Simulation summary

Within harmonic transition-state theory on optB88-vdW//rev-vdW-DF2, the reaction Ni(CH2CHCH2)(Cp)* → Ni(CH2CHCH2)* + (Cp)* on Ni/Si-terminated NiSi(111) precovered with 5.2 Cl per nm² (1.16 nm² cell) (remark: the same calculation in rev-vdW-DF2 missed its lab check on clean surfaces' barriers; the saddle has no imaginary mode on a rigid slab; the layer rearranges into a higher form than its reference, and a lower one may exist; the search may have missed a lower arrangement of the layer; DFT didn't follow the whole path; may be too fast, as any rise to the separated fragments isn't counted) is found to have a log10 of the forward rate constant in s⁻¹ (200 °C) of 3.2, a log10 of the forward rate constant in s⁻¹ (300 °C) of 4.5, a log10 of the forward rate constant in s⁻¹ (400 °C) of 5.5 and a log10 of the reaction probability per collision from the gas (300 °C, if the layer doesn't block it) of -5.3.

the reaction Ru(cyclo[C(CH(CH3)2)CHCHC(CH2)CHCH])* → Ru* + cyclo[C(CH(CH3)2)CHCHC(CH2)CHCH]* on Ru(0001) was studied in harmonic transition-state theory on optB88-vdW//rev-vdW-DF2 (remark: the same calculation in rev-vdW-DF2 missed its lab check on barriers; an adsorbate's ring lies on the surface, and has nearly left its metal), where its log10 of the forward rate constant in s⁻¹ (200 °C) equals 9.4, its log10 of the forward rate constant in s⁻¹ (300 °C) equals 10.0 and its log10 of the forward rate constant in s⁻¹ (400 °C) equals 10.4.